double perovskite La2NiIrO6 was studied in r²SCAN+U, where its bulk modulus equals 172 GPa.